Calculated properties

[r2SCAN on HSE06 geometries] monoclinic HfO2 [P21/c], Mg on Hf's site next to W on Hf's site, charge -2, spin 1, about C1 symmetry, nucleus: Hf with 7 O at 2.04 to 2.25 Å, 3.42 Å from the atom with the most spin (remark: hardly checked against measurements for such a metal; the isotropic part lacks core polarization): A_iso(¹⁷⁷Hf) = 7.72 MHz, ¹⁷⁷Hf anisotropic hyperfine parameter b (A∥ = a + 2b) = 0.21 MHz